First-principles data

copper dialuminide (space group I4/mcm, tetragonal), tin atoms randomly occupying aluminum lattice sites, 11.9 defects per 100 lattice sites, i.e. 18% of the Al sublattice by PBEsol -> density of states at the Fermi level 0.28 states/(eV atom)
titanium disilicide (space group Fddd, orthorhombic), tantalum atoms randomly occupying titanium lattice sites, 2.9 defects per 100 lattice sites, i.e. 9% of the Ti sublattice by LDA on PBEsol geometries -> density of states at the Fermi level 0.35 states/(eV atom)